the interface of β-Al0.25In0.25Ga1.5O3 with β-AlGa0.5In0.5O3 (substrate: β-Ga2O3(010)) was studied in a dielectric-dependent hybrid + SOC (remark: this method failed a lab check: barrier for holes), where its band offset VBM(β-Al0.25In0.25Ga1.5O3) − VBM(β-AlGa0.5In0.5O3) equals 0.0777 eV. NbTe2(20-1) [C2/m]/Ta2O5(100) [C2/c] was studied in r²SCAN+rVV10, where its shortest distance across the interface equals 3.19 Å and its dipole potential step across the interface equals -0.194 eV. Within r²SCAN+rVV10, NaH3Se2O6 [P21/c] is found to have a heat of formation of -1.11 eV per atom. In the lab, NaH3Se2O6 (P21/c) shows a formation enthalpy of -1316.6 kJ/mol (single crystal, 298.15 K, solution/reaction calorimetry). Within r²SCAN+rVV10, Ca4Sb2O(001) [I4/mmm]/CaCl2(100) [Pnnm], coincidence cell 2 is found to have an interface separation energy of 0.486 J/m^2, a shortest distance across the interface of 2.63 Å and a dipole potential step across the interface of -1.61 eV. Pd3Te2(010) [Cmcm]/RuSi(110) [P213] was studied in r²SCAN+rVV10 with HSE06 band edges (remark: this method failed a lab check: a barrier's change between two metals on one substrate), where its Schottky barrier to the conduction band equals 0.436 eV and its Schottky barrier to the valence band equals 0.260 eV. Within r²SCAN+rVV10, Ir(111) on Ga2O3(0001) (corundum structure) (remark: this method failed a lab check: a work of adhesion's change between two substrates) is found to have a work of interfacial separation per unit area of 1.31 J/m^2, a work of adhesion (capped at twice the metal surface energy) of 1.31 J/m^2 and a Young contact angle θ_Y of 123 °. Within r²SCAN+rVV10 with HSE06 band edges, a P(010) [Cmce]/CaGeN2(001) [I-42d] junction is found to have a band offset VBM(P) − VBM(CaGeN2) of 1.66 eV and a band offset CBM(P) − CBM(CaGeN2) of -1.96 eV. Within r²SCAN+rVV10, P21/c La2SiO5(100) on Pnma GeSe(100) is found to have an interface separation energy of 0.675 J/m^2, a shortest distance across the interface of 1.91 Å and a dipole potential step across the interface of -1.69 eV.